Computed values

Formula; Symmetry; Case; Theory; Cell volume per atom [A^3/atom]
NaCu3O2; R-3m; at 10 GPa; vdW-DF; 14.0
SnSi₃; P-3m1, No. 164; -1.5% biaxial strain in the (10-10) plane; PET-OMat-S (machine-learned potential); 23.4
InAlO₃; R3c, No. 161; +2% biaxial strain in the (0001) plane; GGA-PBE; 10.8
IrCu₂Al₆; P2/m, No. 10; -; GGA-PBEsol; 16.3